First-principles data

1. Mo((CH3)3CN)2(N(CH3)2)2* dissociating to Mo((CH3)3CN)2(CH3NCH2)(N(CH3)2)* + H* on Mo(110) with θ(B) = 24.0 nm⁻², simulation cell of 1.75 nm² in the surface plane: rev-vdW-DF2 (remark: this method missed its lab check on clean surfaces' barriers; the search may have missed a lower arrangement of the layer) activation barrier from the adsorbed reactant 0.84 eV, energy of the transition state relative to the gas-phase reactant -3.44 eV